Simulation summary

Compound & System & Theory & Remark & Formation energy with the electron reservoir at the electrode Fermi level and N$_{2}$ molecules as the atomic reservoir [eV] \\
\hline
N vacancy in a stack of monoclinic HfO2(010) between TiN(001) electrodes with 3.7 more O per nm² & 4.2 Å deep in the electrode from interface 1, site with 6 Ti nearest neighbours, areal density 9.4×10¹³ cm⁻² & LAK & one site in one model; includes a wider rearrangement of the stack; not checked against measurements & 2.54 \\